DFT (r2SCAN) predicts that InLu3 [No. 194] has a minimum swap energy ΔE_swap over pairs of unlike atoms of 0.97 eV.
DFT (r2SCAN) gives LaRhIn2 [Cmcm] a minimum swap energy ΔE_swap over pairs of unlike atoms of 1.58 eV.
DFT (r2SCAN) gives CoFe4 [No. 139] a minimum swap energy ΔE_swap over pairs of unlike atoms of 0.09 eV.
DFT (r2SCAN) gives DyNiSi [No. 62] a minimum swap energy ΔE_swap over pairs of unlike atoms of 1.46 eV.
r2SCAN+rVV10 gives Ba5Al2Sb6 [Pbam] (elements: metals) a minimum swap energy ΔE_swap over pairs of unlike atoms of 2.00 eV.
DFT (r2SCAN) predicts that FeSn3 [No. 64] has a minimum swap energy ΔE_swap over pairs of unlike atoms of 1.71 eV.
r2SCAN+rVV10 gives AsSZr [No. 129] (elements: metals) a minimum swap energy ΔE_swap over pairs of unlike atoms of 2.76 eV.
DFT (r2SCAN) gives MgPr [No. 221] a minimum swap energy ΔE_swap over pairs of unlike atoms of 1.08 eV.
DFT (r2SCAN) gives Fe3Sn4 [No. 12] a minimum swap energy ΔE_swap over pairs of unlike atoms of 1.36 eV.
DFT (r2SCAN) gives B4Co4MgSc [No. 11] (elements: metals) a minimum swap energy ΔE_swap over pairs of unlike atoms of 0.00 eV.
DFT (r2SCAN) gives AlNTa3 [No. 63] a minimum swap energy ΔE_swap over pairs of unlike atoms of 2.52 eV.
DFT (r2SCAN) gives antiperovskite BiNSr3 a minimum swap energy ΔE_swap over pairs of unlike atoms of 7.18 eV.
r2SCAN+rVV10 gives AgZnInSe3 [I-42d] (elements: metals) a minimum swap energy ΔE_swap over pairs of unlike atoms of 0.09 eV.
DFT (r2SCAN) gives Co3Fe2Ge [No. 164] a minimum swap energy ΔE_swap over pairs of unlike atoms of 0.06 eV.
DFT (r2SCAN) gives Fe2Se3V [No. 11] a minimum swap energy ΔE_swap over pairs of unlike atoms of 1.06 eV.
DFT (r2SCAN) predicts that Cr2Ti [No. 227] has a minimum swap energy ΔE_swap over pairs of unlike atoms of 1.57 eV.
r2SCAN+rVV10 gives alpha-AgMgSb a minimum swap energy ΔE_swap over pairs of unlike atoms of 0.46 eV.
DFT (r2SCAN) predicts that Lu2MnCo2 [Immm] has a minimum swap energy ΔE_swap over pairs of unlike atoms of 0.46 eV.
DFT (r2SCAN) gives MnSiY [No. 62] a minimum swap energy ΔE_swap over pairs of unlike atoms of 2.17 eV.
DFT (r2SCAN) predicts that Ca3Ge2Ir2 [No. 57] has a minimum swap energy ΔE_swap over pairs of unlike atoms of 1.62 eV.
r2SCAN+rVV10 predicts that GeSeTe [No. 11] has a minimum swap energy ΔE_swap over pairs of unlike atoms of 0.95 eV.
r2SCAN+rVV10 gives ordered Mg0.75Zn0.25Te [No. 215] a minimum swap energy ΔE_swap over pairs of unlike atoms of -0.05 eV.
DFT (r2SCAN) predicts that Ba5N6Si2 [No. 19] has a minimum swap energy ΔE_swap over pairs of unlike atoms of 3.74 eV.
DFT (r2SCAN) gives CaPdIn2 [Cmcm] a minimum swap energy ΔE_swap over pairs of unlike atoms of 1.17 eV.